Calculated properties

[rev-vdW-DF2] CH2OH adsorbed on Ru(0001) precovered with 1.9 (Cp) per nm², 1.59 nm² cell: shortest bond from adsorbate C to surface Ru = 2.12 Å, shortest bond from adsorbate O to surface Ru = 2.31 Å, longest C-H bond length within the adsorbate = 1.13 Å, C-O bond length within the adsorbate = 1.47 Å, O-H bond length within the adsorbate = 0.99 Å